Calculated properties

According to r²SCAN+rVV10, a top Hf atom (originally bonded to already come out onto the surface, 6.3 Å from its site, and has 6 F) carrying 2 OCH3 (the surface has 2 F fewer) on fluorinated monoclinic HfO2(-111), with 18.3 F per nm² (in a rebuilt form of the surface, 1.31 nm² cell) (remark: includes a rearrangement of the surface; the surface has many rebuilt forms, and lower ones may exist; the surface is metastable, as it has a lower form) has a Bader charge on Hf of 2.81 e, a Q_Bader(ligands, total) of -1.24 e, an outward shift of the Hf atom of -1.27 angstrom, a minimum bond length of the Hf atom to the surface of 2.10 angstrom and a number of unbroken bonds between the Hf atom and the surface of 2. At the r²SCAN+rVV10 level, a top Hf atom (originally bonded to 4 O and 3 Cl) carrying 2 SCH3 (the surface has 2 Cl fewer) on chlorinated (1̄11) facet of m-HfO₂ carrying 9.2 Cl per square nanometre (surface area of 1.31 nm² per cell) (remark: includes the strain of a crowded layer) shows a Bader charge on Hf of 2.45 e, a Q_Bader(ligands, total) of -1.12 e, an outward shift of the Hf atom of 2.37 angstrom, a minimum bond length of the Hf atom to the surface of 2.09 angstrom and a number of unbroken bonds between the Hf atom and the surface of 2.